Bi2O13Zr5 (No. 14) | HSE06 | calculated energy band gap 3.59 eV
Ru4S7Se (No. 146) | HSE06 | calculated energy band gap 1.60 eV